First-principles data

## Bi2Ir2O7 (Fd-3m), -0.8% uniaxial strain along [111]
GGA-PBEsol results
density of states within about 0.4 eV of the Fermi level: 0.339 states/eV per atom
energy relative to the unstrained cell: 0.664 meV/atom
uniaxial stress, positive in tension: -1.904 GPa

## UPt$_{4}$B (P6/mmm), +1.5% biaxial strain in the (11-20) plane, other dimensions held
LDA results
calculated band gap: 0.00 eV

## Ta$_{2}$Si (I4/mcm), -0.8% uniaxial strain along [100]
HSE06 results
calculated band gap: 0.00 eV
experimental value: unstrained Ta2Si (I4/mcm): band gap = 0 eV (metallic, no gap)

## Nb$_{4}$CoPt$_{3}$Al$_{4}$ (Pm), -2.4% uniaxial strain along [010]
GGA-PBEsol results
density of states within about 0.4 eV of the Fermi level: 0.603 states/eV per atom
energy relative to the unstrained cell: 2.068 meV/atom
uniaxial stress, positive in tension: -1.734 GPa

## Mo$_{3}$Pd$_{2}$ (I4/mmm)
HSE03 results
density of states within about 0.2 eV of the Fermi level: 0.755 states/eV per atom

## KLiTlAs (R3m)
r²SCAN results
formation energy: -0.53 eV per atom

## Pb$_{5}$GeSe$_{3}$S$_{3}$ (P4/mmm)
r²SCAN results
formation energy: -0.56 eV per atom

## Ca$_{6}$W$_{2}$N$_{6}$O (R$\bar{3}$), at 3 GPa
GGA-PBEsol results
onset of strong absorption (10 per μm): 1.607 eV
reflectance at 589 nm: 26.58 %
refractive index at 589 nm: 2.771
extinction coefficient at 589 nm: 0.936
refractive index at 193 nm: 1.824
extinction coefficient at 193 nm: 1.386